First-principles data

bare Ru(0001) surface, band of the rock of CH2 bonded to C and two Ru (the 3rd highest in wavenumber of 3 such; one mode per cell) at the reacting site after the step Et* → CH2=CH2* + H* (earlier: Et is adsorbed alone), cell area 1.0 nm²
functional: r2SCAN+rVV10
remark: not checked against measurements; the product may have lower forms
IR intensity per cell with the field normal to the surface: 2.0 km/mol

aqueous reaction between HF and Si(OH)₃-CH₂SiH₃ (a cluster analogue of SiC or SiCO) that breaks the Si–C linkage, 6 extra explicit H2O, [etchant] = 1 M, dissociative mechanism
functional: PBE0-D3(BJ)/SMD//B3LYP-D4
remark: this method missed its lab check
G(reactant complex) − G(separated reactants) at 25 °C: 10.4 kJ mol⁻¹
ΔG(TS1) vs. separated reactants (H transfer, 25 °C): 146.6 kJ mol⁻¹
Gibbs energy at 25 °C of intermediate 1 (bond not yet cleaved) with respect to the infinitely separated reactants: 138.5 kJ mol⁻¹
free energy of the second transition state (Si–C bond breaking, 2 hydrogen transfers) with respect to the isolated reactants at 25 °C: 154.3 kJ mol⁻¹
ΔG(separated reactants → intermediate 2) at 25 °C (bond cleavage with no replacement): 124.0 kJ mol⁻¹
ΔG of the product complex vs. separated reactants (25 °C): -72.1 kJ mol⁻¹

monoclinic zirconia, F–Nb defect pair (F(O)–Nb(Zr)), charge 0, spin 1, on the O site with 3 Zr at a mean 2.09 Å, about C1 symmetry, nucleus: O with 3 Zr at 2.14 to 2.24 Å and 1 Nb at 2.18 Å, 2.18 Å from the atom with the most spin
functional: r2SCAN on HSE06 geometries
e²qQ/h for ¹⁷O: -1.44 MHz
Voronoi spin population of the atom: 0.057 electrons

aqueous oxidation of the Si-H bond of Si-H on the dimer of a nine-atom cage cut from Si(100) and capped with H (a cluster model of silicon) by H2O2 with HF, concerted oxidation pathway, 3 extra explicit waters, 1 mol L⁻¹ pre-associated etchant
functional: ωB97M-V/C-PCM//B3LYP-D4
remark: this method missed its lab check; the change with temperature is unreliable
common logarithm of the transition-state theory (TST) rate per bond per second with 1 molar pre-associated etchant at 80 °C: -10.1

diamond cubic silicon [Fd3̄m], Zn–Ni defect pair (Zn(Si)–Niᵢ), charge 0, spin 1, about C3v symmetry, nucleus: Si with 4 Si at 2.35 to 2.37 Å, 4.3 Å from the atom with the most spin, mean of 6 alike
functional: r2SCAN on HSE06 geometries
remark: the ground state is unsure
Voronoi spin population of the atom: 0.024 electrons

initial complex of GaF₃ with SiCl(CH₃)₃ on the gas-phase ligand-exchange pathway to GaClF₂ + SiF(CH₃)₃, singlet state
functional: ωB97X-D3(BJ)
ΔS(298 K, 1 bar) relative to separated reactants: -146.4 J/(mol K)
Hirshfeld partial charge summed over the first reactant's atoms: -0.32 e

reactant adduct in the vapor-phase protolysis step YCl₃ + HI → YCl₂I + HCl, singlet state
functional: PBE0-D3(BJ)//ωB97X-D3(BJ)
remark: not checked against measurements
H − H(separated reactants) at 298 K: -54.2 kJ mol⁻¹

(101̄0) surface of AlN with one OH bonded to each surface Al and one H bonded to each surface N, recoil ejection of NH from the surface, COM kick to NH along the outward normal, 3 N-Al bonds to slab, group's N at depth 2.25 Å from topmost atom, A_cell = 0.93 nm², T = 0 K
functional: r2SCAN molecular dynamics
remark: not checked against measurements; the threshold for a recoil of one of its atoms alone could be quite different
energy threshold for recoil-induced ejection (E_thr): 10.6 eV
threshold recoil energy normalized to the frozen-atom removal energy: 1.32

gaseous Ti(allyl)Cl3, name: (allyl)trichlorotitanium
functional: G0W0@ωB97X-D3(BJ)//ωB97X-D3(BJ)
remark: not checked against measurements
vertical ionization energy from occupied level 1 (counted from the HOMO, degenerate levels as one): 9.3 eV
vertical ionization energy from occupied level 2 (counted from the HOMO, degenerate levels as one): 11.1 eV
vertical ionization energy from occupied level 3 (counted from the HOMO, degenerate levels as one): 11.6 eV
vertical ionization energy from occupied level 4 (counted from the HOMO, degenerate levels as one): 11.9 eV
vertical ionization energy from occupied level 5 (counted from the HOMO, degenerate levels as one): 12.3 eV
vertical ionization energy from occupied level 6 (counted from the HOMO, degenerate levels as one): 12.5 eV

amorphous In-Ga mixed oxide with a molar In-to-Ga ratio of 1:5, Ga atom (bonded to 4 O; 3.13 Å from the defect) at interstitial H (charge -1; as a hydroxyl; nearest metals Ga at 2.6 Å, Ga at 2.7 Å, Ga at 2.8 Å, Ga at 2.9 Å and Ga at 3.0 Å)
functional: r2SCAN
remark: not checked against measurements; a learned potential made the glass; metals trap two of the electrons, and in HSE06 such forms are almost never as stable as charge +1; includes a lasting rearrangement of the glass; without the cell's charged background, about 0.2 eV higher per unit of positive charge; with the core hole its sign may differ
Ga 1s binding energy shift without final-state effects, relative to the Ga average in the defect-free film: 0.41 eV
Ga 1s binding energy shift without final-state effects, relative to the same atom in the absence of the defect: 0.27 eV

amorphous Ga-Zn oxide (Ga:Zn = 5:1), Ga atom (with a share of the trapped electrons; neighbours O at 1.88, 1.95 and 1.97 Å; nearest metal Ga at 2.41 Å; 2.88 Å from the defect) at interstitial H (charge -1; as a hydroxyl; nearest metals Ga at 2.5 Å, Zn at 2.5 Å, Ga at 2.6 Å, Ga at 2.7 Å and Ga at 2.9 Å)
functional: HSE06 on r2SCAN geometries
remark: such values missed their lab check; a learned potential made the glass; metals trap two of the electrons
NQCC C_Q for Ga-71: -27.2 MHz
EFG tensor asymmetry: 0.51

Ga dangling bond with three N back-bonds plus an added H atom near the interface between SiO₂ and GaN(11̄00), at a depth of 0.7 Å in the GaN from interface 2
functional: r2SCAN
remark: one site in one model; shallow levels aren't counted; a lower structure may be missing; a form with H as a separate proton is probably lower
stable charge from the valence band maximum to the conduction band minimum of GaN: 0.00 e

gas-phase HBr activation by Pt(CH₂CHCH₂)₂ through oxidative addition to yield PtH(CH₂CHCH₂)₂Br
functional: transition-state theory with Eckart tunneling on CCSD(T)//ωB97X-D3(BJ)
remark: the same calculation in ωB97M-V missed its lab check on rates; may be far slower at low pressure; its basis overbinds saddles with such heavy atoms, so the barrier is probably too low
log₁₀ of the second-order rate constant (cm³ molecule⁻¹ s⁻¹) in the infinite-pressure limit at 100 °C: -20.3
log₁₀ of the second-order rate constant (cm³ molecule⁻¹ s⁻¹) in the infinite-pressure limit at 200 °C: -18.8
log₁₀ of the second-order rate constant (cm³ molecule⁻¹ s⁻¹) in the infinite-pressure limit at 300 °C: -17.7
log₁₀ of the second-order rate constant (cm³ molecule⁻¹ s⁻¹) in the infinite-pressure limit at 400 °C: -17.0

gaseous Ru(CH3O)F4
functional: ωB97M-V//ωB97X-D3(BJ)
spin multiplicity of the ground state: 4

single Hf atom adsorbed on monolayer MoS₂
functional: transition-state theory on PBEsol
remark: the same calculation in r2SCAN+rVV10 missed its lab check on barriers; the adatom is metastable, as it's lower once it enters or rearranges the surface; assumes that the spin changes freely along the path; the prefactor is assumed, and may be tenfold off
surface-diffusion hop rate per path, second-lowest-barrier direction, 25 °C: 320 s⁻¹
surface-diffusion hop rate per path, second-lowest-barrier direction, 100 °C: 46000 s⁻¹
surface-diffusion hop rate per path, second-lowest-barrier direction, 250 °C: 1.5e+07 s⁻¹
surface-diffusion hop rate per path, second-lowest-barrier direction, 400 °C: 3.9e+08 s⁻¹

H-terminated Ge(001)-(2×1), reaction Si3H8(g) + H* → SiH3* + Si2H6(g) (exchange with a surface group; the two bonds swap partners) at a surface Sn atom next to Ge, 2.56 nm² surface cell
functional: HSE06-D3(BJ)//r2SCAN+rVV10
remark: not checked against measurements
activation barrier relative to the adsorbed state: 1.86 eV
apparent barrier referenced to separated reactants: 1.19 eV
reverse barrier height with respect to the products in their adsorbed state: 2.11 eV
maximum uphill energy along the full pathway through desorption, from any state to any later one: 1.86 eV

Mo3Si [Pm-3n], S trapped at a vacancy of Mo, S next to 6 Mo and 3 Si
functional: r2SCAN
nearest S–Mo separation: 2.37 angstrom
nearest S–Si separation: 2.39 angstrom
distance from S to the nearest ideal Mo lattice site (vacant): 0.69 angstrom

reaction Ti(N(CH3)2)2Cl2* + H* → Ti(N(CH3)2)2Cl* + HCl* on Si/Ti-terminated Ti5Si3(0001)
functional: r2SCAN+rVV10//rev-vdW-DF2
remark: the same calculation in rev-vdW-DF2 missed its lab check; run without spin, with rev-vdW-DF2's change with spin added; the program warned about an electronic state; the path's real top is probably higher; probably too high; only an estimate, as no saddle converged
ETS − EIS, with the reactants adsorbed separately as the initial state: 3.11 eV

β-Si3N4 [P63/m], Hf on Si's site next to P on Si's site, charge 0, spin 1/2, about C1 symmetry, nucleus: P with 4 N at 1.57 to 1.67 Å, part of the defect, 3.07 Å from the atom with the most spin
functional: r2SCAN on HSE06 geometries
remark: this charge is never the stable one; the isotropic part lacks core polarization
A_iso(³¹P): 299 MHz
³¹P anisotropic hyperfine coupling constant b (A∥ = a + 2b): 12.1 MHz

pristine Al(111), ordered monolayer of the phosphonic acid C11H26NO3P (R-PO(OH)2 → RPO3H* + ½ H2, R = 11-aminoundecyl), 2-molecule cell, 4.15 molecules/nm²
functional: optB88-vdW on rev-vdW-DF2 geometries
remark: this kind of calculation missed its lab check; such changes were mostly too negative; noisy by about 0.05 eV; a thicker slab binds a little more weakly
ΔWF upon coating: -2.09 eV

a-Y₂O₃, reaction Y-O + NH3 → Y-NH2 + H-O of one molecule with one Y-O bond, site picked for a low product: 2.33 Å bond, attacked Y coordinated by 7 O, leaving O coordinated by 4 Y at 103°, 132°, 139° to the bond
functional: transition-state theory on r2SCAN+rVV10
remark: not checked against measurements; a learned potential made the glass; other bonds change too; the search is unsure in glasses with a metal; no tunnelling or back reaction
log10 rate coefficient (s⁻¹, molecule already at the bond, 400 °C): 11.8
log10 rate coefficient (s⁻¹, molecule already at the bond, 900 °C): 12.5

GaAlAs₂ (P-4m2) doped with silicon to 3.4×10²⁰ cm⁻³ (3.12% of the gallium sites), ordered alloy phase, periodic dopants in the neutral charge state, undoped r2SCAN lattice vectors, spin-orbit effects omitted
functional: LAK on r2SCAN geometries
remark: not checked against measurements
number of free electrons donated by each dopant atom: 1

InAl3P4 [P-43m], Sb on In's site, an ordered alloy
functional: DD-RSH-CAM
charge-state transition level (+1/+2) referenced to the VBM: 1.39 eV
charge-state transition level (+1/+2) under the CBM: 1.16 eV
charge-state transition level (0/+1) referenced to the VBM: 1.79 eV
charge-state transition level (0/+1) under the CBM: 0.76 eV
charge-state transition level (-1/0) referenced to the VBM: 2.39 eV
charge-state transition level (-1/0) under the CBM: 0.16 eV

monoclinic gallium oxide, Gd replacing Ga (Gd(Ga)), Ga(oct) site, charge state 0, directional average
functional: PBEsol (partly with r2SCAN force constants) + T-matrix and Boltzmann transport
remark: the same calculation in r2SCAN missed its lab check
n_defect for a 10% reduction in κL at 300 K: 1.8e+19 cm⁻³
n_defect for a 50% reduction in κL at 300 K: 4.3e+20 cm⁻³

In-doped wurtzite GaN with In on 8.33% of cation sites, (0001) film, +2% biaxial strain, one Ga₄₄In₄N₄₈ SQS
functional: r2SCAN+rVV10
mean in-plane stress (tensile positive): 7.9 GPa

a-InGaZnO (In:Ga:Zn = 1:4:1), Zn atom (bonded to 4 O at 1.90 to 2.00 Å), pristine structure from quench run 5
functional: r2SCAN with semicore states
remark: such values missed their lab check; a learned potential made the glass
electric quadrupole interaction constant C_Q(⁶⁷Zn): -14.1 MHz

excess oxygen atom in a-Zr₄₁Si₁₁N₄₈, single cell, highest saddle point on the lowest-barrier percolation path, Zr neighbors at 2.01, 2.04 and 2.14 Å, no ZPE correction
functional: RPBE on rescaled r2SCAN geometries
remark: not checked against measurements; the glass itself settled at a site, which makes this unsure; a most stable site has a host atom moved to another place, and a lower one may have been missed; for H in metallic glasses such barriers are mostly above the measured ones; a learned potential made the glass
activation energy of the diffusion coefficient: 2.69 eV

the gas-phase ligand exchange Ir(CH2CHCHCH2)Cp + Al(CH3)3 → Ir(CH2CHCHCH2)(CH3) + Al(CH3)2Cp
functional: CCSD(T)//ωB97X-D3(BJ)
remark: not checked against measurements
ΔH of reaction at 298 K: 195.9 kJ mol⁻¹

an extra La atom in porous organosilicate glass (SiCOH) with two methyl groups to three Si, charge +1, mean over cells' lowest sites
functional: r2SCAN
remark: the glass is a bond-switching model
Bader charge of La: 2.17 e
net spin magnetization: 0.0 μB

clean InP(110), etch step *InCl2 + Cl2(g) → *InCl2-Cl + Cl (on 1 P), where Cl is shared with In (Cl2 splitting its Cl-Cl bond; once the site has reacted with 2 Cl2), 1.47 nm² surface cell
functional: HSE06-D3(BJ)//r2SCAN+rVV10
remark: not checked against measurements; the reference surface relaxed to a lower form
ΔE from the separated reactants to the product: -2.71 eV

4H-silicon carbide, B–B defect pair (B(Si)–B(Si)), 4H polytype, charge 0, C1 symmetry, local vibrational mode: the 2nd highest of 4, mostly of atoms other than the defect's B and B, in a phonon gap
functional: r2SCAN
remark: its lab check passed, but had no case like this
harmonic vibrational wavenumber: 718 cm^-1
ω_harm (¹¹B → ¹⁰B at both defect B atoms): 719 cm^-1

one He atom on free-standing monolayer 1T-HfS2 with one S vacancy in the upper face, at the transition state for passing through
functional: r2SCAN+rVV10
pore dilation, mean in-plane movement of the nearest Hf atoms away from the guest: 0.01 angstrom